Computed values

r2SCAN+rVV10 predicts that Cl-substituted m-WO3(001), initially bare, with 5.5 O per nm² removed and 2 Cl added for each (1.08 nm² cell) (remark: a rebuilt layer, which a real surface needn't reach; from a provisional projection) has a mean Cl-W ICOHP for added chlorine bonded to 1 W of -5.15 eV and a mean chlorine–tungsten bond order (ICOBI) for added chlorine bound to 1 W of 0.89.